With PBEsol, we obtain for In4Ga3P5As2 [R3m] (in the In4Ga3P5Sb2 lattice) a density of states within about 0.4 eV of the Fermi level of 0.474 states/eV per atom. With r2SCAN, we obtain for Mo4CrW5Co2 [C2/m] (in the Mo4Mn5CrCo2 lattice) a density of states within about 0.4 eV of the Fermi level of 0.839 states/eV per atom, a shear modulus (Hill average) of 190.1 GPa, a Young's modulus (Hill average) of 516.2 GPa, a Poisson's ratio (Hill average) of 0.358, a longitudinal speed of sound in a polycrystal of 7.136 km/s and a transverse speed of sound in a polycrystal of 3.360 km/s. With PBEsol, we obtain for HfTiVTa2C5 [Pm] (+2.4% biaxial strain in the (001) plane, other dimensions held) a density of states within about 0.4 eV of the Fermi level of 0.339 states/eV per atom, an energy relative to the unstrained cell of 25.44 meV/atom and a mean in-plane stress, positive in tension of 15.20 GPa. With PBEsol, we obtain for Y3Pt4As4 [Immm] (in the Y3Ni4As4 lattice) a density of states within about 0.4 eV of the Fermi level of 0.383 states/eV per atom.